DFT results

polar orthorhombic (Pca21) Hf0.5Zr0.5O2 with Co on 3.12% of the cation sites and compensating vacancies on 1.56% of the O sites, stress-free, one quasi-random Zr16Hf15CoO63 cell, uniform polarization reversal with the polar and spacer layers swapping roles; DFT-LDA (remark: the same calculation in r2SCAN+rVV10 missed its lab check; real films switch at far lower fields); intrinsic coercive field from the path's steepest slope (forward): 11.2 MV/cm; intrinsic coercive field from the path's steepest slope (backward): 9.7 MV/cm
wurtzite GaN with Zn on 18.8% of the cation sites and compensating vacancies on 6.25% of the N sites, zero external stress, single Ga$_{39}$Zn$_9$N$_{45}$ SQS cell, concerted ferroelectric switching via layered hexagonal geometry; DFT (r2SCAN) (remark: the same calculation in r2SCAN+rVV10 missed its lab check; real films switch at far lower fields); intrinsic coercive field from the path's steepest slope (forward): 40.8 MV/cm; intrinsic coercive field from the path's steepest slope (backward): 39.6 MV/cm
polar orthorhombic (Pca21) ZrO$_2$ with La on 6.25% of the cation sites and compensating vacancies on 1.56% of the O sites, 0 GPa, one Zr$_{30}$La$_2$O$_{63}$ quasirandom supercell, spatially uniform +P to −P switching, tetragonal pathway; DFT (PBEsol) (remark: the same calculation in r2SCAN+rVV10 missed its lab check; real films switch at far lower fields); intrinsic coercive field from the path's steepest slope (forward): 8.1 MV/cm; intrinsic coercive field from the path's steepest slope (backward): 3.7 MV/cm
wurtzite GaN with 25% Dy on the cation sublattice, zero external stress, single Ga$_{36}$Dy$_{12}$N$_{48}$ SQS cell, concerted ferroelectric switching via layered hexagonal geometry; DFT (r2SCAN) (remark: the same calculation in r2SCAN+rVV10 missed its lab check; real films switch at far lower fields); intrinsic coercive field from the path's steepest slope (forward): 28.3 MV/cm; intrinsic coercive field from the path's steepest slope (backward): 26.3 MV/cm
Sc/Nb co-substituted Pca2₁ ZrO$_2$ (Sc on 3.12% of cation sites, Nb on 3.12% of cation sites), 0 GPa, one Zr$_{30}$ScNbO$_{64}$ quasirandom supercell, spatially uniform +P to −P switching, tetragonal pathway; DFT-LDA (remark: the same calculation in r2SCAN+rVV10 missed its lab check; real films switch at far lower fields); intrinsic coercive field from the path's steepest slope (forward): 10.8 MV/cm; intrinsic coercive field from the path's steepest slope (backward): 11.1 MV/cm
wurtzite GaN with 33.3% Y on the cation sublattice, (0001) epitaxial film, biaxial strain of -1%, alloy modelled by one Ga$_{32}$Y$_{16}$N$_{48}$ SQS, spatially uniform P reversal passing through hexagonal BN-like layers; DFT-LDA (remark: the same calculation in r2SCAN+rVV10 missed its lab check; real films switch at far lower fields); intrinsic coercive field from the path's steepest slope (forward): 30.7 MV/cm; intrinsic coercive field from the path's steepest slope (backward): 31.9 MV/cm
Gd/Ta co-substituted Pca2₁ ZrO$_2$ (Gd on 3.12% of cation sites, Ta on 3.12% of cation sites), stress-free, single Zr$_{30}$GdTaO$_{64}$ special quasirandom structure, collective polarization reversal through the Pbcm intermediate with oxygen crossing the cation planes; DFT (r2SCAN) (remark: the same calculation in r2SCAN+rVV10 missed its lab check; real films switch at far lower fields); intrinsic coercive field from the path's steepest slope (forward): 14.6 MV/cm; intrinsic coercive field from the path's steepest slope (backward): 14.9 MV/cm
o-HfO$_2$ (Pca2₁, polar) with 3.12% of O sites vacant and uncompensated, (111) film at -2% biaxial strain, Hf32O62 cell, uniform polarization reversal through the tetragonal structure; r2SCAN+rVV10 (remark: this method missed its lab check; real films switch at far lower fields); intrinsic coercive field from the path's steepest slope (forward): 15.8 MV/cm; intrinsic coercive field from the path's steepest slope (backward): 16.1 MV/cm
polar orthorhombic (Pca21) Hf$_{0.5}$Zr$_{0.5}$O$_2$ with Y on 6.25% of the cation sites and compensating vacancies on 1.56% of the O sites, (111)-oriented film at +2% epitaxial strain, biaxial, one Hf$_{15}$Zr$_{15}$Y$_2$O$_{63}$ special quasirandom structure, uniform switching through the Pbcm phase, oxygen ions passing through the cation planes; DFT-LDA (remark: the same calculation in r2SCAN+rVV10 missed its lab check; real films switch at far lower fields); intrinsic coercive field from the path's steepest slope (forward): 20.0 MV/cm; intrinsic coercive field from the path's steepest slope (backward): 18.5 MV/cm
wurtzite GaN with Mg on 25% of the cation sites and Zr on 25% of the cation sites, stress-free, one quasi-random Ga24Mg12Zr12N48 cell, uniform polarization reversal through the layered hexagonal structure; DFT (PBEsol) (remark: the same calculation in r2SCAN+rVV10 missed its lab check; real films switch at far lower fields); intrinsic coercive field from the path's steepest slope (forward): 10.5 MV/cm; intrinsic coercive field from the path's steepest slope (backward): 11.4 MV/cm
polar orthorhombic (Pca21) Hf$_{0.5}$Zr$_{0.5}$O$_2$ with Ga on 6.25% of the cation sites and compensating vacancies on 1.56% of the O sites, (001)-oriented film at -2% epitaxial strain, biaxial, one Hf$_{15}$Zr$_{15}$Ga$_2$O$_{63}$ special quasirandom structure, uniform switching through the Pbcm phase, oxygen ions passing through the cation planes; r2SCAN+rVV10 (remark: this method missed its lab check; real films switch at far lower fields); intrinsic coercive field from the path's steepest slope (forward): 14.6 MV/cm; intrinsic coercive field from the path's steepest slope (backward): 13.0 MV/cm
cation–anion codoped Pca2₁ HfO$_2$ (Sc on 12.5% of cation sites, F on 6.25% of anion sites), stress-free, one SQS (Hf$_{28}$Sc$_4$O$_{60}$F$_4$), homogeneous switching, polar layers become spacers and spacers become polar; DFT (PBEsol) (remark: the same calculation in r2SCAN+rVV10 missed its lab check; another path to the same state is lower; real films switch at far lower fields); intrinsic coercive field from the path's steepest slope (forward): 17.9 MV/cm; intrinsic coercive field from the path's steepest slope (backward): 10.3 MV/cm
cation–anion codoped Pca2₁ ZrO$_2$ (Y on 6.25% of cation sites, F on 3.12% of anion sites), 0 GPa, one Zr$_{30}$Y$_2$O$_{62}$F$_2$ quasirandom supercell, spatially uniform +P to −P switching, tetragonal pathway; DFT (PBEsol) (remark: the same calculation in r2SCAN+rVV10 missed its lab check; real films switch at far lower fields); intrinsic coercive field from the path's steepest slope (forward): 9.9 MV/cm; intrinsic coercive field from the path's steepest slope (backward): 9.0 MV/cm
wurtzite GaN co-doped with Zn (12.5% of cation sites) and Hf (12.5% of cation sites), zero external stress, single Ga$_{36}$Zn$_6$Hf$_6$N$_{48}$ SQS cell, concerted ferroelectric switching via layered hexagonal geometry; DFT (PBEsol) (remark: the same calculation in r2SCAN+rVV10 missed its lab check; real films switch at far lower fields); intrinsic coercive field from the path's steepest slope (forward): 24.2 MV/cm; intrinsic coercive field from the path's steepest slope (backward): 25.6 MV/cm
wurtzite AlN with 4.17% In on the cation sublattice, zero external stress, single Al$_{46}$In$_2$N$_{48}$ SQS cell, concerted ferroelectric switching via layered hexagonal geometry; DFT (PBEsol) (remark: the same calculation in r2SCAN+rVV10 missed its lab check; real films switch at far lower fields); intrinsic coercive field from the path's steepest slope (forward): 29.1 MV/cm; intrinsic coercive field from the path's steepest slope (backward): 29.1 MV/cm
wurtzite GaN with La on 16.7% of the cation sites, (0001) film at +1% biaxial strain, one quasi-random Ga40La8N48 cell, uniform polarization reversal through the layered hexagonal structure; DFT-LDA (remark: the same calculation in r2SCAN+rVV10 missed its lab check; real films switch at far lower fields); intrinsic coercive field from the path's steepest slope (forward): 36.5 MV/cm; intrinsic coercive field from the path's steepest slope (backward): 37.3 MV/cm